Computed values

Formula  Symmetry  Method  Result
KIn₃Cr₂V₂Cl₁₂  C2  r2SCAN  shear elastic modulus 15 GPa; modulus of elasticity in tension 39 GPa
Ba₃NiAs₂Cl₄  P2₁/m  r²SCAN+rVV10  E_f -1.99 eV per atom
TaNi2Te3  P21/m  PBEsol  bulk modulus B0 33 GPa
lanthanum iridium germanide LaIr₂Ge₂  I4/mmm  r2SCAN  cell volume per atom 18.7 Å3/atom